First-principles data

At the rev-vdW-DF2 with spin-orbit coupling level, a 3-layer stack of H-MoTe2 in AbA CaC AcA stacking (anion positions in capital letters, lowest atomic plane first) (remark: not checked against measurements) shows an average electrostatic potential at the atoms of layer 2 relative to those of layer 1 (layers numbered from the bottom) of 63.7 mV and an average electrostatic potential at the atoms of layer 3 relative to those of layer 2 (layers numbered from the bottom) of -6.5 mV.